First-principles data

crystal, system, method, remark, vertical photoionization energy (electron release from charge -1) [eV], vertical emission energy if radiative (hole capture at charge -1) [eV]
low quartz (SiO2), "V(O)–V(Si), net spin 0 μB at charge 0 and 1 μB at charge -1, in a metastable form at charge -1", r2SCAN, a lower electronic state was found; such energies were too low in their lab check, 6.36, 0.25